## Ba2ZrTiO6 (space group Fm-3m, cubic), wavelength: 589
HSE06 with independent particles, at long wavelengths results
long-wavelength refractive index (HSE06-IPA): 2.10
long-wavelength birefringence in the independent-particle approximation with HSE06 bands: 0.000

## α-NbO(PO4), wavelength: 589
HSE06 with independent particles, at long wavelengths results
long-wavelength refractive index (HSE06-IPA): 1.89
long-wavelength birefringence in the independent-particle approximation with HSE06 bands: 0.103

## Ca9SiSb2N2 (space group P-3m1), wavelength: 589
HSE06 with independent particles, at long wavelengths results
long-wavelength refractive index (HSE06-IPA): 3.14
long-wavelength birefringence in the independent-particle approximation with HSE06 bands: 0.010

## Rh(NO3)3 (space group R-3c, rhombohedral), wavelength: 589
HSE06 with independent particles, at long wavelengths results
long-wavelength refractive index (HSE06-IPA): 1.68
long-wavelength birefringence in the independent-particle approximation with HSE06 bands: 0.235